Calculated properties

* triclinic Cr₃Ga₂O₈ (P1, #1): r²SCAN+U formation energy -2.2 eV/atom
* hexagonal HfK₂O₃ (P6₃/mcm, #193): DFT (r2SCAN) computed lowest direct bandgap 4.85 eV
* tetragonal PtCo₂Nb (I-4m2, #119), double counting: fixed, kelvin: 600: PBEsol+DMFT at 600 K with a fixed double counting, paramagnetic paramagnetic DMFT band gap 0.0 eV, m*/m_band (DMFT) 1.9, Sommerfeld coefficient γ per formula unit from DMFT 32.6 mJ/(mol K²), largest long-time local moment (z component, paramagnetic DMFT) 0.7 μB, largest single-axis instantaneous local moment from dynamical mean-field theory 1.72 μB
* rhombohedral BiTl₃S₃ (R3m, #160): hybrid DFT (HSE06) computed band gap 1.7 eV
* monoclinic NiDy₂KO₅ (C2/m, #12): PBEsol+DMFT at 600 K, paramagnetic (remark: 4f moments left out; 4f levels left out) largest single-axis instantaneous local moment from dynamical mean-field theory 1.80 μB, largest long-time local moment (z component, paramagnetic DMFT) 1.7 μB, paramagnetic DFT+DMFT gap 0.6 eV
* tetragonal Al₃Zr₅ (I4/mmm, #139): DFT (r2SCAN) magnetization M 0.0 μ_B/atom
* orthorhombic PdSi₂S₅ (Amm2, #38): hybrid DFT (HSE06) computed lowest direct bandgap 3.01 eV
* KTi2OTe2 (P4/mmm): DFT (r2SCAN) V/N 24 Å³/atom